DFT results

IrFeSc₄CsTe₂ (P4/mmm, no. 123) was studied in GGA-PBEsol, where its net magnetization equals 0.00 Bohr magnetons per atom.

Within r²SCAN, Ni₂CsB₂ (C2/m, no. 12) is found to have a ΔEf of -0.18 eV per atom.

Within r²SCAN, Ru₈H (P-1, no. 2) is found to have a net magnetization of 0.00 Bohr magnetons per atom.

Within r²SCAN, AlTi₃H (Pm-3m, no. 221) is found to have a V/N of 13.4 A^3/atom.

AgRbSiTe₃ (C2/m, no. 12) was studied in r2SCAN+rVV10, where its calculated electronic band gap equals 1.10 eV.

SrPbAl4O2(BO3)4 (R-3) was studied in r²SCAN, where its net magnetization equals 0.00 Bohr magnetons per atom.

Within GGA-PBEsol, Ta3Si (P42/n) is found to have a shear elastic modulus of 93 GPa and an E-modulus of 245 GPa.

Within HSE, ZrTe₂O₈ (P2/c, no. 13) is found to have a calculated electronic band gap of 4.34 eV.